r2SCAN run on L21 AlCu2Sc(331) slab finished: work function = 3.61 eV